1. IrAl [Pm-3m], Ti migration by the vacancy mechanism, on Al's site, paired with a vacancy of Al: RPBE on r2SCAN geometries (remark: not checked against measurements) Eb(solute–vacancy), with Eb > 0 for attraction 0.06 eV
2. RuTi [Pm-3m], Ni migration by the vacancy mechanism, on Ru's site, paired with a vacancy of Ru: PBEsol on r2SCAN geometries (remark: not checked against measurements) Eb(solute–vacancy), with Eb > 0 for attraction 0.12 eV